compound  symmetry  system  method  bond length C-Ti (at the defect) [Å]
Hf1 O4 Zr1  Pc, #7  carbon dopant on an oxygen site neighboring a titanium dopant on a hafnium site (C(O)–Ti(Hf)), polar orthorhombic phase, alternating Hf and Zr (001) planes, -2 charge state, 4-fold coordinated O site, C1 symmetry  RPBE at r2SCAN's lattice  1.884